First-principles data

PBEsol predicts that a (111) surface slab of CoPt3 (~11 Å thick, outermost Co replaced by Fe) has a near-Fermi-level density of states (DOS, window half-width ≈ 0.2 eV) of 1.378 states/eV per atom, a spin polarisation in the vicinity of the Fermi level of -37.07 % and a maximum spin magnetic moment on a single atom of 3.255 μ_B. r2SCAN gives the (010) surface of Sc6SbSe5 (space group C2/m) (11.6 Å film) a near-Fermi-level density of states (DOS, window half-width ≈ 0.2 eV) of 0.506 states/eV per atom.